Relaxed structures from a DFT study of these cases:
- a 2-atom Fe cluster on monolayer MoSe2
- a single Fe adatom on monolayer MoSe2
- a 3-atom Fe cluster on monolayer MoSe2
- a 4-atom Fe cluster on monolayer MoSe2
- a 5-atom Fe cluster on monolayer MoSe2
- a 6-atom Fe cluster on monolayer MoSe2

They can include metastable forms and reference structures, such as a clean host or a free molecule. Learned potentials proposed many of the starting structures, and made any amorphous part.

A slab (FeMo16Se32, net moment 4 μB), relaxed in r2SCAN+rVV10:
49
Lattice="13.2152 0 0 6.6076 11.4447 0 0 0 21.8" pbc="T T F"
Se 1.654 0.953 1.996
Se 4.961 0.952 2.013
Se 8.255 0.951 2.013
Se 11.561 0.953 1.997
Se 3.306 3.814 1.996
Se 6.609 3.816 1.995
Se 9.909 3.813 1.997
Se 13.216 3.815 2
Se 4.955 6.676 1.993
Se 8.259 6.676 1.993
Se 11.564 6.678 1.996
Se 14.868 6.678 1.996
Se 6.608 9.537 1.993
Se 9.912 9.538 1.994
Se 13.216 9.543 2.013
Se 16.52 9.538 1.995
Mo 6.606 5.725 3.65
Mo 9.91 5.723 3.65
Mo 4.958 8.581 3.65
Mo 8.258 8.583 3.649
Mo 6.607 11.443 3.65
Mo 6.607 0 3.665
Mo 1.654 2.86 3.656
Mo 4.96 2.876 3.658
Mo 8.253 2.873 3.658
Mo 11.561 2.86 3.655
Mo 3.304 5.722 3.651
Mo 13.215 5.724 3.656
Mo 11.549 8.581 3.657
Mo 14.882 8.58 3.658
Mo 9.902 11.433 3.657
Mo 16.526 11.433 3.658
Se 1.643 0.953 5.311
Se 4.925 0.972 5.339
Se 8.289 0.971 5.341
Se 11.573 0.953 5.311
Se 3.299 3.824 5.314
Se 6.607 3.83 5.319
Se 9.915 3.823 5.311
Se 13.215 3.815 5.31
Se 4.957 6.677 5.307
Se 8.257 6.678 5.305
Se 11.558 6.669 5.311
Se 14.873 6.667 5.314
Se 6.608 9.534 5.305
Se 9.901 9.531 5.319
Se 13.216 9.502 5.339
Se 16.531 9.529 5.319
Fe 6.606 -0.001 6.771

A slab (FeMo16Se32, net moment 2 μB), relaxed in r2SCAN+rVV10:
49
Lattice="13.2152 0 0 6.6076 11.4447 0 0 0 21.8" pbc="T T F"
Se 4.947 0.949 1.979
Se 8.269 0.949 1.98
Se 3.295 3.809 1.98
Se 6.608 3.815 1.978
Se 9.92 3.809 1.98
Se 13.215 3.813 1.993
Se 4.956 6.686 1.98
Se 8.259 6.686 1.98
Se 11.566 6.678 1.979
Se 14.864 6.678 1.979
Se 9.911 9.538 1.993
Se 13.215 9.533 1.98
Se 16.52 9.538 1.993
Se 1.625 0.939 2.056
Se 11.589 0.938 2.056
Se 6.607 9.568 2.056
Mo 6.608 0.001 3.631
Mo 4.954 2.86 3.635
Mo 8.261 2.86 3.635
Mo 3.305 5.722 3.631
Mo 6.608 5.724 3.635
Mo 9.91 5.722 3.631
Mo 13.215 5.724 3.643
Mo 11.565 8.582 3.644
Mo 14.865 8.582 3.644
Mo 0 0 3.734
Mo 11.568 2.888 3.657
Mo 14.862 2.888 3.657
Mo 8.286 8.574 3.657
Mo 18.145 8.574 3.658
Mo 9.932 11.427 3.657
Mo 16.498 11.427 3.658
Se 4.981 0.957 5.297
Se 8.234 0.957 5.297
Se 3.319 3.835 5.297
Se 6.608 3.815 5.289
Se 9.896 3.835 5.297
Se 13.215 3.834 5.317
Se 4.946 6.653 5.297
Se 8.269 6.653 5.297
Se 11.562 6.675 5.294
Se 14.869 6.675 5.294
Se 9.928 9.528 5.317
Se 13.215 9.539 5.294
Se 16.503 9.528 5.317
Se 1.796 1.037 5.429
Se 11.42 1.037 5.429
Se 6.608 9.371 5.429
Fe 0 0 6.324

A slab (FeMo16Se32, net moment 2 μB), relaxed in PBEsol:
49
Lattice="13.0708 0 0 6.5354 11.3196 0 0 0 21.5617" pbc="T T F"
Se 4.892 0.941 1.934
Se 8.179 0.941 1.933
Se 3.261 3.766 1.933
Se 6.535 3.773 1.935
Se 9.81 3.766 1.933
Se 13.071 3.775 1.943
Se 4.904 6.612 1.933
Se 8.167 6.612 1.933
Se 11.441 6.606 1.935
Se 14.7 6.606 1.935
Se 9.804 9.432 1.943
Se 13.071 9.428 1.935
Se 16.337 9.432 1.943
Se 1.602 0.925 2.008
Se 11.469 0.925 2.008
Se 6.535 9.47 2.008
Mo 6.535 0.001 3.59
Mo 4.899 2.828 3.596
Mo 8.172 2.828 3.596
Mo 11.447 2.855 3.614
Mo 14.694 2.855 3.614
Mo 3.269 5.659 3.59
Mo 6.535 5.663 3.596
Mo 9.802 5.659 3.59
Mo 13.071 5.66 3.606
Mo 8.196 8.486 3.614
Mo 11.437 8.49 3.606
Mo 14.704 8.489 3.606
Mo 17.946 8.486 3.614
Mo 9.819 11.298 3.614
Mo 16.322 11.298 3.614
Mo 0 0 3.703
Se 4.924 0.944 5.262
Se 8.147 0.944 5.263
Se 3.279 3.792 5.263
Se 6.535 3.773 5.256
Se 9.791 3.792 5.263
Se 13.071 3.785 5.286
Se 4.891 6.584 5.262
Se 8.18 6.584 5.262
Se 11.434 6.602 5.262
Se 14.707 6.602 5.262
Se 9.813 9.427 5.286
Se 13.071 9.436 5.262
Se 16.328 9.427 5.286
Se 1.778 1.027 5.393
Se 11.292 1.027 5.393
Se 6.535 9.266 5.393
Fe 0 0 6.262

A slab (FeMo16Se32, net moment 2 μB), relaxed in rev-vdW-DF2:
49
Lattice="13.2148 0 0 6.6074 11.4444 0 0 0 21.7994" pbc="T T F"
Se 1.623 0.937 2.041
Se 11.592 0.937 2.041
Se 4.946 0.951 1.964
Se 8.268 0.951 1.964
Se 3.297 3.808 1.964
Se 6.607 3.815 1.964
Se 9.918 3.808 1.964
Se 13.215 3.815 1.974
Se 4.958 6.685 1.964
Se 8.257 6.685 1.964
Se 11.567 6.678 1.965
Se 14.863 6.678 1.965
Se 9.912 9.537 1.974
Se 13.215 9.533 1.965
Se 16.518 9.537 1.974
Se 6.607 9.571 2.041
Mo 6.607 0.001 3.63
Mo 4.953 2.86 3.635
Mo 8.262 2.86 3.635
Mo 3.305 5.722 3.63
Mo 6.607 5.725 3.635
Mo 9.91 5.722 3.63
Mo 13.215 5.723 3.644
Mo 11.564 8.583 3.644
Mo 14.866 8.583 3.644
Mo 0 0 3.74
Mo 11.572 2.887 3.655
Mo 14.858 2.887 3.655
Mo 8.286 8.578 3.655
Mo 18.143 8.578 3.655
Mo 9.929 11.424 3.655
Mo 16.5 11.424 3.656
Se 4.979 0.955 5.311
Se 8.235 0.955 5.311
Se 3.317 3.835 5.311
Se 6.607 3.815 5.305
Se 9.898 3.835 5.311
Se 13.215 3.829 5.334
Se 4.945 6.655 5.311
Se 8.27 6.655 5.311
Se 11.561 6.675 5.31
Se 14.869 6.675 5.31
Se 9.923 9.53 5.334
Se 13.215 9.539 5.31
Se 16.506 9.53 5.334
Se 1.797 1.038 5.445
Se 11.418 1.038 5.445
Se 6.607 9.369 5.445
Fe 0 0 6.326

A slab (Fe2Mo16Se32, net moment 6 μB), relaxed in r2SCAN+rVV10:
50
Lattice="13.2152 0 0 6.6076 11.4447 0 0 0 21.8" pbc="T T F"
Se 1.659 0.948 1.993
Se 8.264 0.949 1.97
Se 11.565 0.945 1.99
Se 4.95 0.956 1.985
Se 3.301 3.819 1.979
Se 6.604 3.818 1.97
Se 9.918 3.814 1.97
Se 13.217 3.824 1.995
Se 4.953 6.677 1.978
Se 8.256 6.685 1.972
Se 11.573 6.7 2.035
Se 14.863 6.677 2.016
Se 6.613 9.534 1.994
Se 16.499 9.525 1.998
Se 9.942 9.52 2.056
Se 13.188 9.514 2.063
Mo 6.609 0.043 3.641
Mo 1.657 2.861 3.644
Mo 4.955 2.868 3.634
Mo 8.26 2.861 3.621
Mo 11.563 2.859 3.64
Mo 3.323 5.717 3.64
Mo 6.609 5.724 3.633
Mo 9.881 5.722 3.627
Mo 4.951 8.578 3.643
Mo 6.611 11.443 3.65
Mo 16.513 11.44 3.646
Mo 3.313 0.026 3.666
Mo 13.224 5.719 3.674
Mo 8.246 8.559 3.659
Mo 11.559 8.557 3.747
Mo 14.879 8.572 3.681
Se 1.644 0.971 5.31
Se 4.962 0.986 5.311
Se 8.271 0.984 5.297
Se 11.56 0.953 5.298
Se 3.314 3.812 5.3
Se 6.612 3.817 5.282
Se 9.898 3.806 5.283
Se 13.218 3.787 5.308
Se 4.969 6.67 5.299
Se 8.247 6.658 5.312
Se 6.591 9.533 5.303
Se 16.539 9.541 5.318
Se 11.541 6.566 5.375
Se 14.879 6.648 5.355
Se 9.835 9.581 5.367
Se 13.291 9.644 5.41
Fe 11.584 8.555 6.614
Fe 13.629 7.931 7.213

A slab (Fe2Mo16Se32, net moment 6 μB), relaxed in r2SCAN+rVV10:
50
Lattice="13.2152 0 0 6.6076 11.4447 0 0 0 21.8" pbc="T T F"
Se 1.652 0.947 2.017
Se 4.941 0.944 1.988
Se 11.586 0.943 1.998
Se 8.265 0.96 1.983
Se 3.3 3.811 1.973
Se 6.614 3.824 1.989
Se 9.91 3.823 1.988
Se 13.216 3.811 1.974
Se 4.962 6.671 1.975
Se 11.562 6.668 1.972
Se 14.867 6.671 1.962
Se 13.208 9.542 1.961
Se 16.521 9.545 1.964
Se 8.262 6.728 2.074
Se 6.647 9.524 2.066
Se 9.866 9.519 2.064
Mo 4.952 2.861 3.633
Mo 8.261 2.863 3.646
Mo 11.568 2.864 3.639
Mo 14.862 2.881 3.64
Mo 3.302 5.721 3.628
Mo 13.216 5.719 3.629
Mo 11.587 8.552 3.624
Mo 14.864 8.584 3.613
Mo 18.139 8.559 3.631
Mo 13.214 11.443 3.632
Mo 16.522 11.442 3.64
Mo 0.01 0.013 3.682
Mo 3.299 0.012 3.672
Mo 6.58 5.72 3.661
Mo 9.947 5.723 3.656
Mo 8.251 8.596 3.789
Se 8.258 0.948 5.293
Se 1.672 0.989 5.341
Se 4.977 0.97 5.303
Se 11.546 0.975 5.312
Se 3.306 3.829 5.29
Se 6.595 3.797 5.3
Se 9.925 3.802 5.302
Se 13.212 3.831 5.299
Se 4.929 6.669 5.309
Se 11.588 6.673 5.312
Se 14.866 6.679 5.275
Se 13.234 9.53 5.279
Se 16.488 9.53 5.284
Se 8.261 6.56 5.396
Se 6.454 9.561 5.427
Se 10.053 9.586 5.446
Fe 8.264 8.596 6.518
Fe 8.097 10.721 7.243

A slab (Fe2Mo16Se32, net moment 6 μB), relaxed in r2SCAN+rVV10:
50
Lattice="13.2152 0 0 6.6076 11.4447 0 0 0 21.8" pbc="T T F"
Se 1.647 0.95 1.996
Se 4.947 0.946 1.98
Se 11.577 0.947 1.993
Se 8.264 0.955 1.983
Se 3.296 3.812 1.974
Se 6.612 3.822 1.977
Se 9.913 3.83 1.993
Se 13.211 3.814 1.984
Se 4.952 6.675 1.974
Se 11.556 6.675 2
Se 14.859 6.672 1.976
Se 13.204 9.532 1.982
Se 16.528 9.537 1.979
Se 8.263 6.725 2.06
Se 6.653 9.515 2.06
Se 9.876 9.516 2.061
Mo 6.607 0 3.636
Mo 4.954 2.862 3.626
Mo 8.26 2.864 3.641
Mo 11.563 2.861 3.643
Mo 14.863 2.864 3.643
Mo 6.573 5.721 3.641
Mo 13.215 5.718 3.645
Mo 16.514 5.72 3.632
Mo 4.939 8.555 3.643
Mo 14.868 8.582 3.629
Mo 16.522 11.443 3.641
Mo 0.01 0.016 3.669
Mo 3.298 0.027 3.657
Mo 9.929 5.721 3.671
Mo 11.582 8.567 3.661
Mo 8.264 8.585 3.778
Se 1.654 0.978 5.323
Se 4.972 0.978 5.295
Se 8.259 0.953 5.293
Se 11.55 0.968 5.307
Se 3.305 3.818 5.288
Se 6.595 3.803 5.29
Se 9.917 3.794 5.308
Se 13.216 3.815 5.302
Se 4.934 6.663 5.311
Se 11.584 6.666 5.325
Se 14.871 6.675 5.29
Se 13.245 9.541 5.297
Se 16.505 9.533 5.291
Se 8.236 6.552 5.395
Se 6.497 9.578 5.395
Se 10.051 9.622 5.395
Fe 8.267 8.585 6.545
Fe 8.24 8.574 8.727

A slab (Fe2Mo16Se32, net moment 6 μB), relaxed in r2SCAN+rVV10:
50
Lattice="13.2152 0 0 6.6076 11.4447 0 0 0 21.8" pbc="T T F"
Se 4.959 0.96 1.988
Se 8.259 0.952 1.979
Se 11.561 0.961 1.986
Se 6.596 3.81 1.986
Se 9.923 3.81 1.987
Se 4.947 6.668 1.98
Se 8.26 6.674 1.981
Se 11.572 6.668 1.979
Se 14.867 6.678 1.987
Se 6.609 9.542 1.976
Se 9.912 9.542 1.976
Se 13.217 9.54 1.977
Se 16.517 9.54 1.977
Se 1.653 0.997 2.062
Se 3.265 3.793 2.072
Se 13.255 3.793 2.072
Mo 9.91 0 3.64
Mo 8.259 2.86 3.634
Mo 6.604 5.721 3.639
Mo 9.914 5.722 3.639
Mo 4.954 8.582 3.629
Mo 8.259 8.585 3.635
Mo 11.565 8.581 3.629
Mo 14.867 8.588 3.64
Mo 9.944 11.435 3.646
Mo 13.216 11.443 3.641
Mo 19.789 11.436 3.645
Mo 4.973 2.84 3.666
Mo 11.545 2.84 3.666
Mo 13.225 5.754 3.652
Mo 16.506 5.753 3.652
Mo 1.652 2.857 3.782
Se 4.971 0.937 5.321
Se 11.548 0.938 5.321
Se 8.26 0.951 5.294
Se 6.634 3.817 5.3
Se 9.886 3.818 5.299
Se 4.965 6.696 5.296
Se 8.259 6.678 5.291
Se 11.552 6.697 5.298
Se 14.866 6.701 5.319
Se 6.596 9.519 5.294
Se 9.924 9.517 5.295
Se 13.215 9.537 5.292
Se 16.519 9.538 5.291
Se 1.653 0.808 5.39
Se 3.443 3.89 5.416
Se 13.076 3.891 5.415
Fe 14.866 2.918 6.502
Fe 1.644 1.115 7.792

A slab (Fe2Mo16Se32, net moment 6 μB), relaxed in r2SCAN+rVV10:
50
Lattice="13.2152 0 0 6.6076 11.4447 0 0 0 21.8" pbc="T T F"
Se 8.259 0.956 1.936
Se 13.206 9.537 1.946
Se 16.528 9.537 1.946
Se 4.945 0.957 1.955
Se 11.574 0.957 1.954
Se 6.594 3.825 1.956
Se 9.925 3.824 1.955
Se 4.912 6.643 2.015
Se 11.608 6.643 2.015
Se 8.259 6.672 1.978
Se 6.607 9.537 1.976
Se 9.912 9.537 1.976
Se 1.652 1.012 2.072
Se 3.245 3.808 2.1
Se 13.273 3.808 2.099
Se 14.867 6.656 2.053
Mo 6.605 0.004 3.602
Mo 9.914 0.005 3.602
Mo 4.984 2.832 3.622
Mo 11.536 2.832 3.622
Mo 8.259 2.863 3.595
Mo 6.607 5.716 3.638
Mo 9.913 5.716 3.637
Mo 8.259 8.58 3.633
Mo 11.571 8.582 3.629
Mo 14.867 8.638 3.61
Mo 18.164 8.582 3.629
Mo 9.949 11.438 3.642
Mo 19.785 11.439 3.642
Mo 13.232 5.73 3.732
Mo 16.503 5.731 3.732
Mo 1.65 2.857 3.816
Se 8.259 0.957 5.249
Se 4.988 0.942 5.295
Se 11.531 0.942 5.295
Se 6.64 3.8 5.276
Se 9.879 3.801 5.276
Se 4.988 6.7 5.32
Se 8.26 6.673 5.291
Se 11.532 6.699 5.32
Se 6.594 9.519 5.287
Se 9.925 9.519 5.287
Se 13.211 9.573 5.273
Se 16.523 9.573 5.273
Se 1.652 0.792 5.391
Se 14.867 6.829 5.364
Se 3.482 3.82 5.514
Se 13.038 3.818 5.509
Fe 1.654 2.794 6.521
Fe 14.874 5.02 6.897

A slab (Fe2Mo16Se32, net moment 6 μB), relaxed in r2SCAN+rVV10:
50
Lattice="13.2152 0 0 6.6076 11.4447 0 0 0 21.8" pbc="T T F"
Se 11.553 0.948 1.974
Se 1.657 0.965 1.978
Se 4.955 0.97 1.993
Se 8.258 0.952 1.983
Se 6.601 3.812 1.995
Se 9.903 3.809 1.973
Se 13.211 3.812 1.974
Se 8.249 6.673 1.978
Se 11.575 6.675 1.977
Se 6.599 9.53 1.979
Se 9.915 9.54 1.982
Se 13.229 9.528 1.993
Se 16.514 9.532 1.997
Se 3.304 3.863 2.063
Se 4.922 6.656 2.061
Se 14.908 6.653 2.062
Mo 3.303 0.004 3.641
Mo 6.607 0 3.641
Mo 9.909 0 3.646
Mo 13.215 0.002 3.626
Mo 8.259 2.858 3.644
Mo 11.557 2.857 3.63
Mo 14.831 2.862 3.646
Mo 9.913 5.721 3.625
Mo 13.197 5.691 3.645
Mo 8.26 8.584 3.637
Mo 11.566 8.582 3.641
Mo 4.975 2.864 3.67
Mo 6.631 5.703 3.657
Mo 14.878 8.599 3.671
Mo 18.166 8.612 3.659
Mo 3.309 5.726 3.779
Se 1.639 0.941 5.293
Se 4.961 0.937 5.306
Se 8.259 0.954 5.3
Se 11.565 0.957 5.289
Se 6.629 3.806 5.326
Se 9.915 3.814 5.288
Se 13.186 3.799 5.312
Se 8.291 6.678 5.295
Se 11.545 6.671 5.292
Se 9.911 9.537 5.294
Se 6.625 9.563 5.296
Se 13.202 9.551 5.306
Se 16.521 9.558 5.327
Se 3.282 3.698 5.399
Se 14.75 6.716 5.399
Se 5.106 6.761 5.394
Fe 3.322 5.736 6.539
Fe 3.45 5.816 8.72

A slab (Fe2Mo16Se32, net moment 6 μB), relaxed in r2SCAN+rVV10:
50
Lattice="13.2152 0 0 6.6076 11.4447 0 0 0 21.8" pbc="T T F"
Se 6.598 3.799 1.897
Se 9.921 3.799 1.896
Se 4.937 6.698 1.908
Se 8.259 6.69 1.908
Se 11.583 6.699 1.908
Se 14.867 6.683 1.946
Se 8.259 0.947 1.952
Se 1.652 0.952 1.971
Se 4.939 0.951 1.964
Se 11.579 0.95 1.963
Se 3.302 3.817 1.955
Se 13.218 3.818 1.954
Se 6.639 9.52 2
Se 9.88 9.52 2
Se 13.21 9.542 1.952
Se 16.524 9.542 1.952
Mo 6.612 5.718 3.519
Mo 9.907 5.717 3.518
Mo 0.011 0.014 3.637
Mo 3.293 0.015 3.637
Mo 6.602 0.003 3.612
Mo 9.917 0.002 3.612
Mo 4.967 2.876 3.602
Mo 8.26 2.884 3.576
Mo 11.553 2.876 3.601
Mo 14.867 2.867 3.62
Mo 3.311 5.732 3.597
Mo 13.208 5.733 3.597
Mo 4.949 8.571 3.613
Mo 11.571 8.571 3.613
Mo 14.867 8.588 3.605
Mo 8.259 8.494 3.656
Se 8.26 0.978 5.25
Se 6.649 3.876 5.247
Se 9.87 3.876 5.247
Se 5.012 6.662 5.241
Se 11.506 6.662 5.241
Se 1.652 0.976 5.296
Se 4.969 0.98 5.273
Se 11.551 0.98 5.273
Se 3.314 3.833 5.261
Se 13.205 3.833 5.261
Se 14.867 6.678 5.259
Se 6.57 9.527 5.285
Se 9.948 9.526 5.286
Se 13.225 9.537 5.267
Se 16.509 9.537 5.266
Fe 8.26 6.289 5.462
Fe 8.26 8.321 6.578
Se 8.253 6.473 7.842

A slab (Fe2Mo16Se32, net moment 6 μB), relaxed in PBEsol:
50
Lattice="13.0708 0 0 6.5354 11.3196 0 0 0 21.5617" pbc="T T F"
Se 8.169 0.942 1.935
Se 4.905 0.951 1.943
Se 11.434 0.951 1.943
Se 6.523 3.769 1.945
Se 9.815 3.769 1.944
Se 4.895 6.595 1.935
Se 8.169 6.602 1.94
Se 11.443 6.595 1.935
Se 14.705 6.604 1.938
Se 6.535 9.438 1.932
Se 9.803 9.438 1.932
Se 13.073 9.437 1.933
Se 16.336 9.437 1.934
Se 1.634 0.985 2.01
Se 3.233 3.751 2.011
Se 13.106 3.751 2.011
Mo 6.538 0.001 3.603
Mo 9.801 0.001 3.603
Mo 4.913 2.813 3.63
Mo 8.169 2.828 3.598
Mo 11.425 2.813 3.629
Mo 6.532 5.66 3.603
Mo 9.807 5.66 3.603
Mo 13.082 5.684 3.609
Mo 16.328 5.684 3.609
Mo 4.901 8.488 3.591
Mo 8.169 8.495 3.598
Mo 11.438 8.488 3.592
Mo 14.705 8.491 3.6
Mo 9.836 11.31 3.609
Mo 19.573 11.311 3.609
Mo 14.705 2.836 3.721
Se 1.634 0.81 5.325
Se 4.915 0.93 5.292
Se 8.169 0.942 5.266
Se 11.424 0.93 5.292
Se 6.559 3.777 5.271
Se 9.78 3.777 5.271
Se 4.907 6.619 5.266
Se 8.169 6.607 5.261
Se 11.431 6.619 5.265
Se 14.705 6.621 5.285
Se 6.523 9.414 5.265
Se 9.816 9.413 5.266
Se 13.072 9.431 5.26
Se 16.338 9.431 5.26
Se 3.389 3.842 5.373
Se 12.949 3.842 5.373
Fe 14.704 2.859 6.459
Fe 1.629 1.216 7.741

A slab (Fe2Mo16Se32, net moment 6 μB), relaxed in rev-vdW-DF2:
50
Lattice="13.2148 0 0 6.6074 11.4444 0 0 0 21.7994" pbc="T T F"
Se 1.652 0.992 2.043
Se 4.959 0.96 1.972
Se 8.259 0.953 1.965
Se 11.56 0.96 1.972
Se 3.269 3.794 2.044
Se 6.597 3.811 1.973
Se 9.922 3.811 1.973
Se 13.25 3.794 2.044
Se 4.949 6.668 1.966
Se 8.259 6.676 1.97
Se 11.57 6.668 1.966
Se 14.867 6.677 1.968
Se 6.607 9.542 1.964
Se 9.911 9.542 1.964
Se 13.217 9.54 1.964
Se 16.516 9.539 1.964
Mo 6.61 0 3.642
Mo 9.909 0 3.642
Mo 8.259 2.86 3.638
Mo 6.604 5.722 3.642
Mo 9.914 5.722 3.642
Mo 13.226 5.748 3.65
Mo 16.507 5.748 3.65
Mo 4.954 8.581 3.632
Mo 8.259 8.588 3.639
Mo 11.564 8.581 3.632
Mo 14.867 8.585 3.64
Mo 9.945 11.437 3.65
Mo 19.788 11.437 3.65
Mo 4.97 2.843 3.667
Mo 11.548 2.843 3.667
Mo 1.652 2.863 3.765
Se 4.973 0.94 5.34
Se 11.546 0.94 5.34
Se 8.259 0.951 5.313
Se 6.631 3.818 5.32
Se 9.888 3.818 5.32
Se 4.962 6.692 5.315
Se 8.259 6.679 5.31
Se 11.556 6.692 5.315
Se 14.867 6.695 5.335
Se 6.595 9.518 5.315
Se 9.924 9.518 5.315
Se 13.216 9.536 5.309
Se 16.517 9.536 5.309
Se 1.652 0.829 5.381
Se 3.426 3.881 5.418
Se 13.093 3.881 5.418
Fe 14.866 2.899 6.545
Fe 1.65 1.263 7.873

A slab (Fe2Mo16Se32, net moment 6 μB), relaxed in PBEsol:
50
Lattice="13.0708 0 0 6.5354 11.3196 0 0 0 21.5617" pbc="T T F"
Se 8.167 0.941 1.935
Se 11.432 0.94 1.93
Se 1.637 0.952 1.936
Se 4.9 0.958 1.947
Se 6.527 3.775 1.949
Se 9.799 3.77 1.929
Se 13.068 3.771 1.931
Se 8.159 6.599 1.937
Se 11.445 6.603 1.935
Se 6.526 9.426 1.939
Se 9.806 9.436 1.941
Se 13.083 9.425 1.947
Se 3.269 3.817 2.007
Se 4.87 6.585 2.008
Se 14.743 6.583 2.006
Se 16.336 9.424 1.951
Mo 3.268 0.005 3.605
Mo 6.536 0.001 3.602
Mo 9.802 0.002 3.601
Mo 13.07 0.001 3.592
Mo 4.916 2.833 3.628
Mo 8.171 2.827 3.6
Mo 11.433 2.827 3.594
Mo 14.676 2.832 3.608
Mo 6.552 5.646 3.621
Mo 13.057 5.634 3.606
Mo 9.803 5.658 3.591
Mo 8.168 8.489 3.601
Mo 11.441 8.488 3.604
Mo 14.713 8.501 3.628
Mo 17.97 8.509 3.623
Mo 3.271 5.663 3.719
Se 1.622 0.933 5.264
Se 4.908 0.928 5.274
Se 8.171 0.945 5.264
Se 11.436 0.946 5.258
Se 6.559 3.763 5.287
Se 9.805 3.771 5.257
Se 13.049 3.761 5.282
Se 8.197 6.606 5.266
Se 11.421 6.598 5.262
Se 9.803 9.433 5.263
Se 13.059 9.447 5.274
Se 6.552 9.455 5.268
Se 16.34 9.457 5.288
Se 3.246 3.671 5.353
Se 14.598 6.636 5.353
Se 5.024 6.67 5.352
Fe 3.269 5.665 6.54
Fe 15.953 5.423 8.556

A slab (Fe2Mo16Se32, net moment 6 μB), relaxed in rev-vdW-DF2:
50
Lattice="13.2148 0 0 6.6074 11.4444 0 0 0 21.7994" pbc="T T F"
Se 1.655 0.961 1.967
Se 4.955 0.967 1.978
Se 8.257 0.952 1.967
Se 11.559 0.951 1.962
Se 6.601 3.816 1.979
Se 9.907 3.812 1.961
Se 13.211 3.812 1.961
Se 3.305 3.855 2.035
Se 4.927 6.66 2.037
Se 8.25 6.673 1.968
Se 11.57 6.675 1.966
Se 14.901 6.657 2.035
Se 6.599 9.531 1.97
Se 9.914 9.539 1.973
Se 13.226 9.53 1.978
Se 16.517 9.53 1.981
Mo 3.304 0.005 3.645
Mo 6.608 0 3.643
Mo 9.91 0.002 3.642
Mo 13.214 0.001 3.634
Mo 8.261 2.858 3.641
Mo 11.559 2.858 3.635
Mo 14.837 2.862 3.647
Mo 9.912 5.721 3.633
Mo 13.2 5.696 3.645
Mo 8.258 8.583 3.642
Mo 11.567 8.581 3.645
Mo 4.971 2.863 3.666
Mo 6.625 5.708 3.66
Mo 14.875 8.596 3.667
Mo 18.168 8.604 3.662
Mo 3.307 5.725 3.755
Se 1.641 0.945 5.314
Se 4.962 0.94 5.324
Se 8.261 0.955 5.315
Se 11.562 0.956 5.309
Se 6.629 3.805 5.336
Se 9.913 3.813 5.308
Se 13.193 3.803 5.331
Se 8.285 6.678 5.317
Se 11.548 6.671 5.313
Se 9.912 9.537 5.313
Se 6.623 9.558 5.318
Se 13.204 9.55 5.324
Se 16.52 9.56 5.337
Se 3.284 3.716 5.397
Se 5.071 6.74 5.395
Se 14.766 6.709 5.397
Fe 16.518 5.724 6.632
Fe 16.168 5.505 8.679

A slab (Fe3Mo16Se32, net moment 8 μB), relaxed in r2SCAN+rVV10:
51
Lattice="13.2152 0 0 6.6076 11.4447 0 0 0 21.8" pbc="T T F"
Se 8.266 0.947 1.99
Se 11.573 0.942 1.997
Se 1.633 0.963 1.982
Se 4.963 0.958 1.964
Se 3.298 3.822 1.98
Se 6.613 3.82 1.976
Se 9.914 3.809 1.983
Se 13.211 3.825 1.988
Se 4.95 6.682 1.988
Se 8.256 6.698 2.03
Se 11.559 6.674 2
Se 14.856 6.675 1.994
Se 9.88 9.526 2.049
Se 13.213 9.535 1.983
Se 16.53 9.529 2.001
Se 6.639 9.521 2.061
Mo 6.603 -0.001 3.64
Mo 3.301 0.06 3.628
Mo 4.957 2.862 3.626
Mo 8.26 2.859 3.642
Mo 11.567 2.856 3.645
Mo 14.863 2.867 3.641
Mo 6.58 5.714 3.642
Mo 9.917 5.705 3.648
Mo 16.516 5.722 3.645
Mo 14.862 8.584 3.648
Mo 13.227 0.028 3.672
Mo 13.212 5.716 3.655
Mo 4.945 8.556 3.668
Mo 8.267 8.551 3.736
Mo 11.583 8.576 3.653
Mo 16.524 11.441 3.654
Se 1.663 0.982 5.316
Se 4.963 0.979 5.295
Se 8.254 0.952 5.298
Se 11.556 0.968 5.314
Se 3.306 3.814 5.29
Se 6.594 3.798 5.292
Se 9.919 3.79 5.303
Se 13.219 3.811 5.308
Se 4.941 6.656 5.322
Se 11.541 6.68 5.337
Se 14.867 6.673 5.304
Se 13.226 9.543 5.31
Se 16.505 9.532 5.309
Se 8.264 6.538 5.389
Se 6.549 9.575 5.372
Se 10.02 9.653 5.372
Fe 8.341 8.509 6.595
Fe 9.928 7.028 7.366
Fe 10.121 9.26 7.763

A slab (Fe3Mo16Se32, net moment 8 μB), relaxed in r2SCAN+rVV10:
51
Lattice="13.2152 0 0 6.6076 11.4447 0 0 0 21.8" pbc="T T F"
Se 8.262 0.948 1.989
Se 11.573 0.943 1.995
Se 1.637 0.962 1.985
Se 4.962 0.957 1.968
Se 3.299 3.82 1.981
Se 6.611 3.821 1.977
Se 9.913 3.808 1.976
Se 13.215 3.82 1.985
Se 4.948 6.681 1.986
Se 8.256 6.704 2.033
Se 11.565 6.675 1.989
Se 14.859 6.673 1.991
Se 13.21 9.535 1.985
Se 16.527 9.529 1.996
Se 6.633 9.524 2.06
Se 9.878 9.525 2.052
Mo 6.603 -0.001 3.643
Mo 3.304 0.055 3.635
Mo 4.958 2.862 3.63
Mo 8.261 2.861 3.64
Mo 11.565 2.858 3.641
Mo 14.864 2.867 3.645
Mo 6.578 5.716 3.643
Mo 9.931 5.705 3.636
Mo 16.517 5.722 3.646
Mo 14.862 8.582 3.645
Mo 16.522 11.441 3.65
Mo 13.227 0.029 3.671
Mo 13.211 5.716 3.651
Mo 4.942 8.556 3.665
Mo 8.259 8.563 3.739
Mo 11.582 8.567 3.653
Se 1.662 0.98 5.32
Se 4.966 0.979 5.301
Se 8.256 0.953 5.298
Se 11.553 0.97 5.309
Se 3.307 3.815 5.294
Se 6.597 3.801 5.295
Se 9.919 3.796 5.299
Se 13.216 3.812 5.305
Se 4.941 6.658 5.324
Se 11.548 6.671 5.336
Se 14.866 6.672 5.303
Se 13.226 9.539 5.31
Se 16.502 9.533 5.308
Se 8.276 6.537 5.386
Se 6.53 9.582 5.374
Se 10.028 9.647 5.391
Fe 8.319 8.542 6.564
Fe 9.731 6.931 7.41
Fe 10.109 9.158 7.784
